Calculated properties

Formula	Space group	Case	Theory	Remark	Result
reaction N2* → 2 N* on N-terminated ε-TaN(10-11)	-	-	rev-vdW-DF2	-	length of the breaking N-N bond at the TS 2.07 angstrom; imaginary frequency of the transition state (magnitude, rigid slab) 350 cm⁻¹; net charge on the adsorbate at the saddle point (Bader partitioning) -2.16 e; ZPE correction to E$_{a}$,fwd -0.05 eV
added nitrogen atom in amorphous Ta$_{36}$Si$_{14}$N$_{50}$	-	average over simulation cells, zero-point energy not included	RPBE on rescaled r²SCAN geometries	not checked against measurements; a saddle's energy may be too low, if the glass itself settled; a cell of the glass isn't fully settled; exchange with the host's own atoms wasn't searched, and may be easier; for H in metallic glasses such barriers are mostly above the measured ones; a learned potential made the glass	permeation activation energy E$_{P}$ per atom with respect to N$_{2}$ gas 1.47 eV
α-quartz SiO2	P3221	N on O's site next to a vacancy of O, charge -1	r2SCAN	-	O Bader charge averaged over 3 atoms located 3.3 Å from the center of the defect -1.62 e; Bader charge of one O atom 3.5 Å from the defect center -1.62 e; O Bader charge averaged over 2 atoms located 3.7 Å from the center of the defect -1.62 e; Bader charge of one O atom 3.9 Å from the defect center -1.62 e; O Bader charge averaged over 2 atoms located 4.3 Å from the center of the defect -1.62 e
LuSi	Cmcm	interstitial Cl	RPBE + defect scattering theory	not checked against measurements	average residual resistivity per at.% over crystal directions, dilute limit 33.0 μΩ cm per at.%
near-interface V_Si in a SiO$_{2}$/Si$_{0.75}$Ge$_{0.25}$(001) stack (Si$_{0.75}$Ge$_{0.25}$ strained to Si)	-	3.3 Å into the Si0.75Ge0.25 from interface 2, at a site bonded to 1 Ge + 3 Si, Fermi level at the VBM of Si0.75Ge0.25, against Si	r2SCAN	one site in one model; a nearby site is lower; a lower state of another sort isn't counted; not checked against measurements	defect formation energy E$_{f}$ for q = 0 3.05 eV
reaction of Al(N(CH$_{3}$)$_{2}$)3* with TaBr$_{5}$* to form Al(N(CH$_{3}$)$_{2}$)3Br* and TaBr$_{4}$* on Al-terminated Al$_{3}$Ta(110)	-	-	optB88-vdW//rev-vdW-DF2	the same calculation in rev-vdW-DF2 missed its lab check	activation energy relative to the separately adsorbed reactants 1.00 eV
aqueous cleavage of the Si-C bond of Si(OH)3-CH2SiH3 (a cluster model of SiC or SiCO) by OH⁻ with N(CH3)4⁺	-	associative reaction path, 1 M etchant as a preformed complex, 3 added explicit waters	PBE0-D3(BJ)/SMD//B3LYP-D4	this method missed its lab check	Δ‡G at 25 °C (greatest increase from the reactants or any preceding local minimum) 109.1 kJ mol⁻¹; log10 of the Eyring rate constant per bond (s⁻¹) at 25 °C and 1 M preassociated etchant -6.3
a-In-Ga-Sn-O with an In:Ga:Sn atomic ratio of 1:1:1	-	-	r2SCAN	a learned potential made the glass; not checked against measurements	average effective mass of electrons 0.230 mₑ; electronic dielectric constant ε$_{∞}$ 4.10; density 6.24 g/cm³
α-Al$_{2}$O$_{3}$	-	Mg interstitial defect, Δμ$_{i}$ = 0 for all elements, relative to the elemental phases	rev-vdW-DF2 with HSE06 band edges	a lower state may be missing; not checked against measurements	defect formation energy at mid-gap 2.48 eV; favored charge state for the Fermi level at the gap center 2 e
Pca2₁ HfO$_{2}$ with 3.12% Ca on cation sites, compensated by vacancies on 1.56% of O sites	-	+2% biaxial strain relative to the polar phase's (111) plane, lowest-energy orientation for this phase, one Hf$_{31}$CaO$_{63}$ SQS cell	HSE06 on r²SCAN+rVV10 geometries	not checked against measurements	top of the occupied states relative to that of the polar orthorhombic Pca2_1 film, anion-aligned 0.00 eV; conduction band minimum relative to that of the polar Pca21 film (aligned at the anions) 0.00 eV
interstitial O in amorphous In-Zn oxide (In:Zn = 1:3)	-	at a site where it rests at charge 0 as a peroxide ion, with O bonded to Zn at 1.98 Å, In at 2.18 Å, and O bonded to Zn at 1.94 Å, Zn at 2.08 Å, In at 2.27 Å, Fermi level at the conduction band minimum, against ½O2	HSE06	a learned potential made the glass; not checked against measurements, and a related check on crystals missed; a single hole may be bound too weakly; one site in one model	E^f (q = -1) 0.61 eV
reaction Sc(Me-amd)* + H* → Sc* + HMe-amd* on Sc/Si-terminated ScSi(010) (axes c < a < b)	-	HMe-amd: N,N'-dimethylacetamidine, Me-amd: N,N'-dimethylacetamidinate	r²SCAN+rVV10//rev-vdW-DF2	the same calculation in rev-vdW-DF2 missed its lab check; the program warned about an electronic state	activation energy relative to the separately adsorbed reactants 2.88 eV
rutile-type TiO$_{2}$–ZrO$_{2}$ superlattice with (100) interfaces	-	period of 3 + 3 cation planes, relaxed to zero stress, P2, referred to the parent rutile axes	LDA	not checked against measurements; undoped rutile TiO2 comes out much too soft	polar displacement parallel to a averaged over titanium sites 0.000 angstrom; mean polar displacement Δ_Ti along b 0.000 angstrom; average c-axis polar displacement of titanium atoms 0.210 angstrom
Ga$_{2}$O$_{3}$ in the amorphous phase	-	O atom (bonded to 3 Ga; 2.20 Å from the defect) at interstitial H (charge +1; as a hydroxyl; nearest metals Ga at 2.5 Å, Ga at 2.6 Å, Ga at 2.6 Å, Ga at 3.2 Å and Ga at 3.3 Å)	r2SCAN	not checked against measurements; a learned potential made the glass; without the cell's charged background, about 0.2 eV higher per unit of positive charge; with the core hole its sign may differ	O 1s BE shift (initial state only) vs. mean O BE of the defect-free film -0.23 eV; initial-state O 1s core-level binding energy shift relative to the same atom in the defect-free structure 0.10 eV
a-In-Ga-Zn-O (In:Ga:Zn = 1:4:1) containing an H_i defect	-	average over samples, Fermi energy at the conduction band bottom, with respect to ½H$_{2}$	DD-PBE0	a learned potential made the glass; not checked against measurements	E$_{f}$ at the most stable site (q = +1) -0.24 eV; ΔE$_{f}$(q = -1) at the lowest-energy site, with q = -1 limited to the hydride -0.22 eV
Si$_{0.5}$Ge$_{0.5}$(100) 2×1 with a single H bonded to each dimer atom	-	etch step (*Si)2(*SiH)GeH + HF(g) → (*Si)(*SiH)GeHF + *SiH (HF breaking the Ge-Si back bond), initial first coordination shell of one Ge: H at 1.54 Å and Si at 2.40, 2.41, 2.44 Å, in-plane cell area 1.22 nm²	transition-state theory on ωB97M-V//r²SCAN+rVV10	r2SCAN+rVV10 missed its lab check on barriers; a lower path may exist; one random arrangement of the alloy	log10 of the gas-surface reaction rate per open site in s⁻¹ at 1 Torr and 25 °C, gas phase as the initial state -27.0; log10 of the gas-surface reaction rate per open site in s⁻¹ at 1 Torr and 250 °C, gas phase as the initial state -14.0; log10 of the gas-surface reaction rate per open site in s⁻¹ at 1 Torr and 600 °C, gas phase as the initial state -7.0; log10 k (k in s⁻¹) at 25 °C, starting from the adsorbed state -21.1; log10 k (k in s⁻¹) at 250 °C, starting from the adsorbed state -6.9